Calculated properties

## H-covered Si(110), reaction GeH3(g) + H* → GeH4(g) (abstraction by a radical) at a surface Si atom, 1.25 nm² cell
HSE06-D3(BJ)//r2SCAN+rVV10 with a ωB97M-V cluster correction results
remark: not checked against measurements
E_ads before reaction (negative = bound): -0.22 eV
E_rxn (separated products vs. separated reactants): -0.19 eV
reaction energy from separated reactants to adsorbed products, before desorption: -0.41 eV
desorption energy of the volatile product: 0.21 eV

## α-cristobalite SiO2(101) surface with a single-silanol density of 4.9 nm⁻², reaction O-HfBr3* + H2S → O-HfBr2(SH)* + HBr (co-reactant's ligand exchange; following O-H* + HfBr4 → O-HfBr3* + HBr; the grafted Hf is bonded to one O and one OH of the surface), surface cell area 1.63 nm²
rev-vdW-DF2//r2SCAN+rVV10 results
remark: not checked against measurements
E_ads before reaction (negative = bound): -0.45 eV
E_rxn (separated products vs. separated reactants): 0.63 eV
reaction energy from separated reactants to separated products, best site found: 0.55 eV
reaction energy from separated reactants to adsorbed products, before desorption: 0.30 eV
desorption energy of the volatile product: 0.33 eV